Relaxed structures from a DFT study of these cases:
- O on C's site with added H near the interface of nitrided SiO2 on the polar faces of 4H-SiC
- O on C's site near the interface of nitrided SiO2 on the polar faces of 4H-SiC

They can include metastable forms and reference structures, such as a clean host or a free molecule. Learned potentials proposed many of the starting structures, and made any amorphous part.

A periodic cell (C82H4N13O63Si122, charge -1), relaxed in r2SCAN:
284
Lattice="11.0972 0 0 -0.4268 11.089 0 -0.4669 -0.38 26.8402" pbc="T T T"
C 7.988 0.711 0.538
C 2.027 2.072 0.715
C 3.285 7.3 0.708
C 0.205 7.964 0.702
C 10.129 2.952 0.797
C 6.341 6.527 0.765
N 5.006 1.389 0.921
C 1.215 5.072 0.863
N 8.377 8.797 0.888
N 5.407 9.576 0.867
N 2.451 10.261 0.943
N 10.545 10.982 0.897
N 7.096 3.621 0.97
N 4.195 4.297 0.974
N 9.252 5.839 1.008
Si 9.73 1.146 1.309
Si 6.683 1.914 1.35
Si 5.029 7.864 1.29
Si 1.995 8.564 1.343
Si 10.047 9.303 1.307
Si 7.105 10.017 1.257
Si 1.578 0.336 1.364
Si 3.76 2.6 1.365
Si 0.764 3.346 1.427
Si 8.778 4.149 1.434
Si 5.843 4.788 1.443
Si 2.945 5.526 1.434
Si 8.051 7.089 1.412
Si 4.141 10.769 1.365
Si -0.156 6.263 1.475
C 1.581 0.39 3.249
C 9.686 1.145 3.209
C 6.714 1.868 3.237
C 4.997 7.784 3.201
C 1.996 8.509 3.233
C 10.128 9.252 3.213
C 7.132 10.039 3.183
C 4.146 10.744 3.248
C 3.716 2.603 3.258
C 0.75 3.347 3.29
C 8.835 4.1 3.297
C 5.859 4.839 3.304
C 2.886 5.574 3.297
C -0.115 6.298 3.32
C 7.983 7.068 3.281
Si 8.84 10.499 3.849
Si 6.282 0.152 3.877
Si 3.292 0.881 3.893
Si 0.303 1.617 3.884
Si 8.411 2.364 3.89
Si 5.431 3.1 3.902
Si 2.458 3.84 3.919
Si 10.551 4.572 3.926
Si 7.56 5.339 3.926
Si 4.587 6.073 3.913
Si 1.596 6.797 3.914
Si 9.694 7.55 3.911
Si 6.702 8.308 3.867
Si 3.715 9.017 3.869
Si 0.725 9.751 3.877
C 8.841 10.491 5.75
C 6.286 0.149 5.771
C 3.298 0.885 5.781
C 0.305 1.62 5.769
C 8.42 2.362 5.778
C 5.439 3.103 5.785
C 2.455 3.847 5.799
C 10.555 4.579 5.8
C 7.564 5.333 5.801
C 4.587 6.073 5.796
C 1.595 6.8 5.798
C 9.695 7.547 5.791
C 6.7 8.291 5.772
C 3.719 9.014 5.771
C 0.733 9.747 5.769
Si 1.586 0.385 6.391
Si 9.697 1.12 6.394
Si 6.716 1.87 6.415
Si 3.736 2.611 6.415
Si 0.742 3.346 6.411
Si 8.84 4.094 6.41
Si 5.859 4.832 6.428
Si 2.884 5.576 6.427
Si -0.121 6.313 6.413
Si 7.985 7.057 6.421
Si 4.998 7.794 6.429
Si 2.015 8.523 6.422
Si 10.124 9.269 6.41
Si 7.134 10.009 6.408
Si 4.154 10.742 6.407
C 1.589 0.383 8.26
C 9.7 1.113 8.267
C 6.72 1.873 8.295
C 3.745 2.615 8.287
C 0.746 3.349 8.286
C 8.838 4.098 8.277
C 5.858 4.829 8.311
C 2.888 5.579 8.305
C -0.121 6.317 8.283
C 7.99 7.05 8.305
C 4.996 7.786 8.319
C 2.014 8.527 8.313
C 10.126 9.271 8.295
C 7.135 10.003 8.295
C 4.159 10.741 8.291
Si -0.106 -0.097 8.933
Si 7.996 0.639 8.935
Si 5.015 1.377 8.941
Si 2.046 2.091 8.886
Si 10.104 2.846 8.868
Si 7.142 3.599 8.944
Si 1.174 5.106 8.9
Si 9.281 5.814 8.94
Si 0.296 8.032 8.944
Si 8.419 8.777 8.937
Si 2.447 10.265 8.922
Si 4.155 4.339 8.96
Si 6.283 6.555 8.956
Si 3.288 7.299 8.983
Si 5.429 9.504 8.958
C 2.059 2.08 10.741
C 10.1 2.841 10.712
C -0.096 -0.093 10.836
C 8.003 0.641 10.821
C 5.017 1.374 10.825
C 7.154 3.599 10.833
C 1.18 5.11 10.758
C 9.298 5.809 10.837
C 6.285 6.551 10.839
C 0.284 8.03 10.843
C 8.423 8.775 10.815
C 2.444 10.278 10.794
C 4.156 4.34 10.862
C 3.255 7.307 10.917
C 5.426 9.489 10.851
Si 0.745 3.337 11.154
Si 9.719 1.146 11.438
Si 8.882 4.072 11.44
Si 1.967 8.6 11.419
Si 1.607 0.409 11.498
Si 6.718 1.868 11.467
Si 3.727 2.595 11.464
Si 5.88 4.828 11.486
Si 2.849 5.545 11.525
Si -0.086 6.287 11.504
Si 8.004 7.051 11.452
Si 4.99 7.755 11.532
Si 10.111 9.281 11.476
Si 7.145 10.003 11.454
Si 4.147 10.732 11.472
C 0.75 3.309 12.876
O 1.74 8.935 13.012
C 9.744 1.174 13.331
C 6.715 1.856 13.334
C 8.038 7.049 13.3
C 7.183 10.007 13.305
C 4.138 10.736 13.322
C 3.719 2.567 13.367
C 8.923 4.051 13.355
C 5.93 4.803 13.389
C 2.866 5.391 13.448
C 5.011 7.639 13.395
C 10.108 9.3 13.386
C 1.591 0.433 13.515
C -0.068 6.243 13.471
Si 0.359 1.83 13.902
Si 8.421 2.359 13.922
Si 2.25 3.654 13.879
Si -0.362 4.359 13.892
Si 7.674 5.333 13.917
Si 8.821 10.556 13.932
Si 6.278 0.059 14.002
Si 3.361 0.852 14.002
Si 5.454 3.101 13.986
Si 4.588 5.937 14.04
Si 9.701 7.557 13.964
Si 6.708 8.304 14.033
Si 0.698 9.761 14
Si 1.595 6.395 14.331
H 2.252 7.684 14.31
Si 4.465 9.17 14.326
C 0.753 3.28 15.194
O 7.908 5.423 15.547
H 6.876 8.13 15.493
O 3.669 0.948 15.637
O 8.447 2.227 15.568
O 3.492 8.831 15.577
O 8.572 10.76 15.573
N 6.347 0.473 15.735
O 4.575 5.704 15.7
N 9.525 7.694 15.683
N 0.796 9.183 15.681
N 5.365 3.119 15.753
N 1.609 6.438 16.072
Si 7.967 0.796 16.194
Si 2.158 8.151 16.18
Si 5.077 1.481 16.298
H 0.74 3.253 16.284
Si 8.93 6.28 16.457
Si 4.991 4.502 16.729
Si -0.551 8.664 16.671
O 10.227 5.333 16.841
Si 0.509 6.083 17.326
O 7.995 0.906 17.781
O 3.875 3.934 17.819
O 6.085 5.152 17.758
O 8.148 6.801 17.751
O -0.015 7.574 17.765
O 2.537 8.256 17.757
O 9.945 9.711 17.755
O 4.911 1.539 17.92
Si 6.817 6.361 18.535
Si 3.96 2.589 18.731
O 5.872 7.67 18.688
O 1.052 5.523 18.761
O 0.169 0.718 18.925
O 2.485 1.953 18.917
Si 7.62 0.333 19.23
Si 2.394 8.806 19.242
O 1.922 10.36 19.162
O 5.961 10.36 19.238
Si 10.004 10.43 19.194
Si 1.684 0.708 19.515
Si 5.454 8.873 19.689
O 8.506 10.627 19.699
O 3.862 8.846 19.923
O 7.386 5.861 19.964
Si 0.623 6.373 20.098
O 1.403 7.815 20.087
O 7.447 1.648 20.154
O 4.555 2.799 20.217
O 10.08 6.265 20.186
O -0.396 9.789 20.56
O 8.884 3.881 20.799
Si 8.752 5.514 20.758
O 1.519 0.774 21.145
O 6.139 8.52 21.106
Si 7.902 2.689 21.311
O 1.14 5.664 21.459
Si 5.09 2.619 21.724
O 6.522 3.371 21.849
Si 0.218 10.65 21.811
O 7.601 10.438 22.144
O 5.402 1.08 22.156
O 8.545 6.034 22.266
O 8.634 1.861 22.504
Si 6.589 9.227 22.466
O 10.531 0.096 22.724
O 3.974 3.151 22.757
O 1.222 9.876 22.828
Si 8.972 0.347 22.983
Si 1.267 5.797 23.05
O 5.323 9.825 23.27
O 7.326 8.146 23.368
Si 5.266 0.247 23.537
Si 7.703 6.596 23.495
O 2.337 6.931 23.47
O 1.808 4.386 23.6
O 6.365 5.702 23.68
O -0.122 6.16 23.773
O 3.703 0.216 23.868
Si 3.174 3.672 24.05
Si 2.014 10.356 24.165
O 8.624 0.023 24.552
O 4.58 7.332 24.718
O 6.133 0.884 24.773
O 4.18 4.69 24.804
Si 5.277 5.87 24.849
O 8.6 6.57 24.824
Si 2.983 7.537 24.811
O 2.562 9.07 24.953
O 1.486 0.141 25.126
O 2.655 2.525 25.067
Si 10.086 6.075 25.12
O -0.052 2.188 25.207
O 8.268 2.373 25.345
Si 7.6 0.871 25.503
O 9.948 4.487 25.464
Si 1.419 1.663 25.683
Si 9.727 2.925 25.822
O 2.514 6.71 26.133
O -0.31 7.165 26.133
O 6.126 5.87 26.216
H 0.792 4.703 26.613

A periodic cell (C82H4N13O63Si122, net moment 1 μB), relaxed in r2SCAN:
284
Lattice="11.0972 0 0 -0.4268 11.089 0 -0.4669 -0.38 26.8402" pbc="T T T"
C 7.99 0.711 0.541
C 2.029 2.071 0.717
C 3.287 7.3 0.708
C 0.208 7.965 0.703
C 10.132 2.952 0.799
C 6.344 6.527 0.766
N 5.009 1.39 0.925
C 1.218 5.072 0.866
N 8.38 8.798 0.891
N 5.409 9.577 0.869
N 2.453 10.262 0.946
N 10.547 10.983 0.9
N 7.099 3.622 0.973
N 4.197 4.298 0.977
N 9.255 5.839 1.012
Si 9.732 1.147 1.308
Si 6.686 1.915 1.348
Si 5.031 7.865 1.286
Si 1.997 8.564 1.341
Si 10.049 9.303 1.305
Si 7.108 10.018 1.256
Si 1.581 0.336 1.363
Si 3.761 2.601 1.363
Si 0.767 3.345 1.426
Si 8.781 4.149 1.433
Si 5.846 4.789 1.442
Si 2.947 5.526 1.433
Si 8.053 7.089 1.41
Si 4.143 10.77 1.363
Si -0.154 6.264 1.475
C 9.688 1.146 3.212
C 6.716 1.869 3.24
C 4.999 7.784 3.203
C 1.998 8.51 3.235
C 10.13 9.252 3.216
C 7.135 10.04 3.186
C 4.148 10.745 3.25
C 1.583 0.391 3.251
C 3.718 2.604 3.26
C 0.752 3.347 3.293
C 8.837 4.101 3.3
C 5.861 4.84 3.307
C 2.888 5.575 3.3
C -0.113 6.299 3.323
C 7.986 7.069 3.284
Si 8.842 10.5 3.847
Si 6.284 0.153 3.875
Si 3.294 0.882 3.89
Si 0.305 1.618 3.882
Si 8.413 2.365 3.888
Si 5.433 3.1 3.899
Si 2.46 3.841 3.916
Si 10.553 4.573 3.924
Si 7.563 5.34 3.924
Si 4.589 6.074 3.91
Si 1.598 6.798 3.912
Si 9.696 7.551 3.909
Si 6.704 8.309 3.864
Si 3.717 9.018 3.866
Si 0.728 9.751 3.876
C 6.288 0.15 5.774
C 3.299 0.886 5.783
C 0.307 1.622 5.772
C 8.421 2.363 5.781
C 5.441 3.104 5.787
C 2.456 3.848 5.801
C 10.557 4.581 5.802
C 7.565 5.335 5.804
C 4.588 6.075 5.798
C 1.597 6.803 5.801
C 9.696 7.548 5.794
C 6.701 8.293 5.774
C 3.72 9.016 5.773
C 0.735 9.749 5.772
C 8.844 10.492 5.753
Si 1.588 0.386 6.388
Si 9.698 1.122 6.39
Si 6.717 1.871 6.411
Si 3.737 2.612 6.41
Si 0.744 3.348 6.407
Si 8.842 4.096 6.406
Si 5.861 4.834 6.422
Si 2.885 5.578 6.422
Si -0.119 6.315 6.41
Si 7.987 7.059 6.418
Si 5 7.795 6.423
Si 2.017 8.525 6.419
Si 10.125 9.27 6.407
Si 7.136 10.01 6.403
Si 4.156 10.743 6.401
C 1.591 0.385 8.263
C 9.702 1.115 8.27
C 6.721 1.875 8.3
C 3.746 2.617 8.289
C 0.747 3.351 8.289
C 8.84 4.101 8.279
C 5.859 4.832 8.311
C 2.889 5.58 8.307
C -0.12 6.319 8.287
C 7.992 7.052 8.31
C 4.997 7.787 8.321
C 2.015 8.53 8.319
C 10.127 9.272 8.3
C 7.136 10.005 8.297
C 4.16 10.743 8.292
Si -0.104 -0.095 8.928
Si 7.998 0.639 8.929
Si 5.015 1.38 8.932
Si 2.046 2.094 8.881
Si 10.105 2.849 8.865
Si 7.145 3.604 8.934
Si 1.175 5.107 8.897
Si 9.284 5.816 8.935
Si 6.283 6.556 8.948
Si 0.297 8.034 8.942
Si 8.42 8.78 8.934
Si 5.431 9.507 8.946
Si 2.449 10.269 8.918
Si 4.156 4.34 8.953
Si 3.289 7.3 8.977
C 2.058 2.084 10.742
C 10.1 2.842 10.714
C -0.095 -0.091 10.838
C 8.004 0.64 10.825
C 5.017 1.376 10.827
C 7.156 3.607 10.828
C 1.181 5.112 10.761
C 9.301 5.812 10.841
C 6.285 6.553 10.841
C 8.422 8.781 10.823
C 5.425 9.491 10.848
C 2.449 10.285 10.801
C 4.157 4.342 10.863
C 3.258 7.308 10.924
C 0.287 8.033 10.85
Si 0.744 3.339 11.152
Si 9.722 1.149 11.435
Si 6.721 1.88 11.443
Si 8.884 4.074 11.437
Si 8.008 7.05 11.439
Si 1.968 8.603 11.418
Si 7.137 10.004 11.449
Si 1.605 0.415 11.492
Si 3.725 2.599 11.457
Si 5.879 4.827 11.479
Si 2.848 5.543 11.522
Si -0.083 6.288 11.504
Si 4.993 7.76 11.508
Si 10.115 9.285 11.471
Si 4.154 10.735 11.454
C 0.747 3.309 12.877
O 1.767 8.953 13.021
C 9.739 1.167 13.334
C 6.718 1.886 13.312
C 8.045 7.04 13.298
C 7.144 10.005 13.327
C 4.163 10.742 13.337
C 3.719 2.564 13.365
C 8.923 4.051 13.359
C 5.928 4.812 13.388
C 5.021 7.656 13.402
C 10.104 9.301 13.384
C 1.592 0.434 13.514
C 2.869 5.389 13.45
C -0.069 6.242 13.475
Si 0.358 1.831 13.905
Si 8.429 2.361 13.926
Si 2.246 3.652 13.88
Si -0.362 4.359 13.898
Si 7.675 5.323 13.925
Si 8.815 10.551 13.943
Si 6.295 0.159 13.953
Si 3.349 0.862 14.013
Si 5.446 3.112 13.989
Si 9.713 7.557 13.973
Si 6.753 8.256 13.989
Si 0.697 9.764 14.003
Si 4.582 5.926 14.057
Si 4.327 9.136 14.232
Si 1.593 6.389 14.338
H 2.241 7.675 14.296
C 0.752 3.279 15.199
O 7.9 5.433 15.549
H 6.788 8.202 15.468
O 3.657 0.945 15.639
O 8.421 2.206 15.567
O 3.482 8.842 15.562
O 8.562 10.744 15.578
N 6.326 0.439 15.697
O 4.581 5.694 15.707
N 9.509 7.706 15.683
N 0.793 9.181 15.678
N 5.372 3.109 15.752
N 1.614 6.443 16.075
Si 7.948 0.773 16.196
Si 2.146 8.155 16.201
Si 5.07 1.471 16.298
H 0.741 3.251 16.288
Si 8.925 6.287 16.466
Si 5.002 4.492 16.743
Si -0.559 8.671 16.676
O 10.227 5.343 16.829
Si 0.509 6.084 17.332
O 7.94 0.887 17.774
O 3.885 3.918 17.819
O 6.096 5.149 17.758
O 8.14 6.811 17.752
O -0.008 7.58 17.755
O 2.557 8.27 17.759
O 9.942 9.718 17.753
O 4.915 1.523 17.913
Si 6.816 6.36 18.549
Si 3.965 2.573 18.738
O 5.862 7.662 18.696
O 1.051 5.521 18.76
O 0.17 0.719 18.92
O 2.489 1.943 18.906
Si 7.604 0.327 19.243
O 1.92 10.356 19.16
Si 10.004 10.435 19.199
Si 2.393 8.806 19.256
O 5.95 10.35 19.253
Si 1.682 0.706 19.518
Si 5.449 8.861 19.709
O 8.501 10.63 19.687
O 3.856 8.836 19.94
O 7.391 5.858 19.969
Si 0.622 6.363 20.108
O 1.395 7.809 20.078
O 7.443 1.65 20.151
O 4.562 2.782 20.218
O 10.08 6.257 20.182
O -0.398 9.793 20.56
O 8.885 3.876 20.799
Si 8.756 5.507 20.768
O 1.518 0.774 21.144
O 6.141 8.506 21.118
Si 7.9 2.688 21.315
O 1.144 5.658 21.464
Si 5.092 2.615 21.732
O 6.521 3.373 21.847
Si 0.217 10.652 21.817
O 7.605 10.431 22.138
O 5.409 1.078 22.162
O 8.55 6.031 22.271
O 8.629 1.854 22.504
Si 6.595 9.222 22.475
O 10.53 0.097 22.725
O 3.97 3.15 22.754
O 1.224 9.876 22.828
Si 8.97 0.342 22.984
Si 1.271 5.792 23.057
O 5.329 9.823 23.276
O 7.336 8.144 23.376
Si 5.268 0.243 23.543
Si 7.707 6.592 23.503
O 2.343 6.926 23.47
O 1.808 4.382 23.607
O 6.368 5.7 23.681
O -0.12 6.16 23.774
O 3.704 0.212 23.868
Si 3.176 3.669 24.053
Si 2.016 10.353 24.168
O 8.62 0.017 24.551
O 4.584 7.329 24.724
O 6.132 0.884 24.78
O 4.184 4.686 24.805
O 8.602 6.564 24.832
Si 2.986 7.534 24.812
Si 5.28 5.866 24.85
O 2.562 9.066 24.956
O 1.488 0.137 25.129
O 2.66 2.52 25.07
Si 10.091 6.072 25.122
O -0.049 2.184 25.209
O 8.271 2.37 25.346
Si 7.601 0.87 25.503
O 9.955 4.485 25.469
Si 1.422 1.66 25.682
Si 9.731 2.923 25.821
O 2.516 6.707 26.135
O -0.306 7.164 26.136
O 6.129 5.864 26.218
H 0.795 4.702 26.616

A periodic cell (C82H4N13O63Si122, charge +1), relaxed in r2SCAN:
284
Lattice="11.0972 0 0 -0.4268 11.089 0 -0.4669 -0.38 26.8402" pbc="T T T"
C 7.988 0.7 0.544
C 2.027 2.057 0.715
C 3.289 7.288 0.696
C 0.211 7.947 0.689
C 10.131 2.938 0.796
C 6.345 6.513 0.756
N 5.009 1.376 0.923
C 1.218 5.056 0.863
N 8.379 8.784 0.888
N 5.41 9.564 0.866
N 2.454 10.248 0.943
N 10.546 10.969 0.899
N 7.099 3.606 0.973
N 4.197 4.283 0.973
N 9.255 5.822 1.009
Si 7.108 10.006 1.248
Si 9.731 1.134 1.303
Si 6.685 1.9 1.347
Si 5.032 7.851 1.275
Si 1.998 8.55 1.33
Si 10.05 9.287 1.293
Si 1.58 0.323 1.356
Si 3.76 2.587 1.356
Si 0.765 3.33 1.421
Si 8.781 4.133 1.429
Si 5.846 4.775 1.433
Si 2.948 5.513 1.422
Si 8.054 7.074 1.4
Si 4.144 10.756 1.356
Si -0.154 6.248 1.464
C 1.582 0.376 3.25
C 9.688 1.131 3.213
C 6.715 1.854 3.242
C 5 7.77 3.197
C 1.998 8.495 3.23
C 10.131 9.236 3.211
C 7.135 10.026 3.184
C 4.148 10.731 3.248
C 3.718 2.589 3.256
C 0.749 3.332 3.291
C 8.837 4.086 3.3
C 5.861 4.825 3.302
C 2.887 5.561 3.293
C -0.114 6.285 3.318
C 7.987 7.054 3.279
Si 8.844 10.484 3.841
Si 6.284 0.137 3.87
Si 3.293 0.867 3.883
Si 0.303 1.603 3.878
Si 8.413 2.35 3.885
Si 5.431 3.086 3.893
Si 2.458 3.825 3.905
Si 10.553 4.559 3.92
Si 7.562 5.325 3.917
Si 4.589 6.059 3.897
Si 1.596 6.784 3.901
Si 9.696 7.536 3.901
Si 6.707 8.295 3.852
Si 3.717 9.003 3.855
Si 0.727 9.736 3.868
C 6.287 0.135 5.776
C 3.297 0.87 5.783
C 0.304 1.606 5.774
C 8.42 2.348 5.783
C 5.438 3.089 5.787
C 2.452 3.828 5.793
C 10.556 4.568 5.806
C 7.564 5.321 5.803
C 4.586 6.059 5.79
C 1.595 6.787 5.798
C 9.697 7.533 5.794
C 6.705 8.279 5.766
C 3.72 9.001 5.769
C 0.734 9.733 5.772
C 8.846 10.475 5.756
Si 1.585 0.371 6.382
Si 9.697 1.107 6.388
Si 6.716 1.857 6.406
Si 3.733 2.597 6.402
Si 0.742 3.332 6.402
Si 8.84 4.081 6.402
Si 5.858 4.819 6.412
Si 2.881 5.554 6.4
Si -0.119 6.302 6.407
Si 7.987 7.046 6.41
Si 5.006 7.78 6.399
Si 2.016 8.51 6.405
Si 10.127 9.253 6.406
Si 7.138 9.994 6.397
Si 4.154 10.729 6.393
C 1.586 0.368 8.267
C 9.698 1.099 8.275
C 6.717 1.861 8.303
C 3.737 2.601 8.289
C 0.742 3.333 8.293
C 8.836 4.087 8.281
C 5.853 4.816 8.309
C 2.882 5.551 8.284
C -0.121 6.308 8.298
C 7.993 7.041 8.311
C 5.01 7.773 8.297
C 2.022 8.511 8.32
C 10.132 9.253 8.316
C 7.139 9.99 8.301
C 4.157 10.731 8.296
Si -0.11 -0.109 8.931
Si 7.994 0.626 8.929
Si 5.009 1.373 8.925
Si 2.04 2.076 8.885
Si 10.099 2.833 8.866
Si 7.138 3.591 8.929
Si 4.149 4.322 8.944
Si 1.17 5.087 8.891
Si 9.277 5.801 8.931
Si 6.287 6.539 8.932
Si 3.313 7.26 8.91
Si 0.307 8.019 8.949
Si 8.422 8.766 8.939
Si 5.432 9.492 8.931
Si 2.445 10.257 8.903
C 10.088 2.828 10.72
C -0.104 -0.107 10.849
C 7.992 0.63 10.834
C 5.005 1.382 10.827
C 2.046 2.057 10.756
C 7.141 3.6 10.829
C 1.168 5.095 10.763
C 9.287 5.8 10.84
C 6.293 6.534 10.832
C 3.321 7.238 10.821
C 8.43 8.77 10.842
C 5.422 9.481 10.843
C 2.449 10.271 10.813
C 4.141 4.328 10.867
C 0.33 8.021 10.918
Si 0.733 3.319 11.16
Si 2.093 8.526 11.281
Si 9.711 1.137 11.442
Si 6.71 1.878 11.441
Si 8.866 4.058 11.438
Si 8.001 7.037 11.44
Si 4.169 10.754 11.438
Si 1.589 0.379 11.5
Si 3.702 2.598 11.467
Si 5.863 4.816 11.48
Si 2.837 5.539 11.494
Si -0.111 6.255 11.514
Si 5.022 7.739 11.472
Si 10.125 9.28 11.502
Si 7.13 9.997 11.456
H 2.975 8.8 12.618
C 0.728 3.288 12.888
C 9.719 1.154 13.346
C 6.685 1.895 13.314
C 7.987 7.033 13.309
C 7.094 10.008 13.348
C 4.175 10.772 13.343
C 3.667 2.609 13.386
C 8.876 4.026 13.359
C 5.877 4.827 13.398
C 2.782 5.566 13.449
C 5.019 7.699 13.414
C 10.042 9.295 13.415
C 1.602 0.316 13.515
C -0.192 6.176 13.469
O 1.413 8.292 13.719
Si 0.355 1.793 13.917
Si 8.399 2.347 13.938
Si 2.189 3.733 13.911
Si -0.416 4.321 13.909
Si 7.639 5.308 13.934
Si 3.874 9.046 13.861
Si 6.277 0.192 13.958
Si 3.327 0.877 14.033
Si 5.409 3.125 14.005
Si 9.638 7.546 13.987
Si 6.73 8.254 13.985
Si 8.768 10.551 13.962
Si 4.536 5.964 14.078
Si 1.423 6.653 14.189
Si 0.568 9.7 14.19
C 0.714 3.265 15.213
O 3.299 8.913 15.362
O 7.923 5.42 15.549
H 6.716 8.257 15.466
O 8.388 2.183 15.578
O 8.54 10.727 15.6
N 6.299 0.412 15.703
O 3.639 0.948 15.651
O 4.532 5.682 15.714
N 9.48 7.736 15.7
N 5.363 3.105 15.763
N 1.565 6.763 15.925
N 0.645 9.448 15.919
Si 7.921 0.752 16.223
Si 5.053 1.467 16.316
H 0.695 3.238 16.302
Si 2.047 8.427 16.296
Si 8.955 6.276 16.457
O 10.323 5.403 16.741
Si 4.994 4.494 16.756
Si 10.395 8.745 16.777
Si 0.559 6.221 17.246
O 6.101 5.169 17.736
O 7.913 0.866 17.797
O 3.889 3.923 17.835
O 8.206 6.745 17.774
O -0.006 7.661 17.779
O 2.628 8.459 17.776
O 4.901 1.52 17.928
O 9.649 9.635 17.897
O 1.137 5.621 18.646
Si 6.857 6.34 18.556
O 5.958 7.679 18.698
O 0.276 0.593 18.793
Si 3.972 2.585 18.768
O 2.492 1.973 18.95
Si 7.612 0.403 19.312
Si 2.479 8.849 19.339
O 6.037 10.34 19.343
Si 9.98 10.456 19.253
O 2.077 10.411 19.364
Si 1.706 0.718 19.555
O 9.006 -0.179 19.846
Si 5.541 8.837 19.757
O 7.42 5.809 19.963
O 3.949 8.768 19.981
O 7.375 1.762 20.145
O 10.132 6.221 20.138
Si 0.674 6.372 20.056
O 1.445 7.824 20.06
O 4.595 2.81 20.229
O -0.392 9.784 20.573
Si 8.795 5.526 20.779
O 8.914 3.899 20.889
O 1.39 0.851 21.15
O 6.218 8.437 21.16
Si 7.895 2.72 21.36
O 1.191 5.66 21.413
Si 5.106 2.622 21.752
Si 0.195 10.665 21.834
O 6.522 3.398 21.916
O 5.424 1.079 22.157
O 8.568 6.157 22.237
O 7.574 10.422 22.168
O 8.626 1.833 22.504
Si 6.587 9.203 22.521
O 10.51 0.044 22.771
O 3.959 3.124 22.756
O 1.255 9.907 22.798
Si 8.954 0.325 23.003
Si 1.288 5.788 23.018
O 5.284 9.809 23.252
Si 5.265 0.242 23.535
Si 7.719 6.617 23.512
O 2.348 6.926 23.45
O 7.318 8.168 23.479
O 1.816 4.378 23.575
O 6.391 5.704 23.669
O -0.108 6.141 23.738
O 3.704 0.237 23.869
Si 3.173 3.664 24.049
Si 2.028 10.359 24.158
O 8.615 0.008 24.572
O 4.591 7.319 24.709
O 6.131 0.867 24.777
O 4.194 4.68 24.788
Si 5.292 5.859 24.834
O 8.626 6.538 24.827
Si 2.994 7.53 24.794
O 2.575 9.065 24.932
O 1.494 0.127 25.127
O 2.646 2.531 25.077
Si 10.118 6.053 25.1
O -0.058 2.158 25.205
O 8.264 2.367 25.349
Si 7.594 0.865 25.509
O 9.979 4.469 25.46
Si 1.417 1.649 25.678
Si 9.73 2.91 25.815
O 2.521 6.706 26.121
O -0.287 7.144 26.123
O 6.134 5.854 26.209
H 0.794 4.684 26.612
